First-principles data

tetragonal Mg4ReIn8Sn3As16 (I-4m2, #119)
functional: HSE06
calculated energy gap: 0.57 eV

Zn4TeSe2S (I-42m)
functional: r2SCAN
net magnetic moment μ: 0.00 μ_B/atom

cubic ScIrSb (F-43m, #216)
functional: r2SCAN+rVV10
equilibrium crystal shape (ECS) elongation: 1
flatness of the Wulff construction: 1
percentage of total facet area from the dominant form in the equilibrium morphology: 40 %
average surface energy γ_avg of the Wulff particle: 1.518 J m⁻²
energy of formation for a particle 5 nanometres in size: -0.707 eV per atom
Wulff shape sphericity Ψ: 0.96

Mg7NiO8 (P4/mmm)
functional: r2SCAN
calculated energy gap: 3.10 eV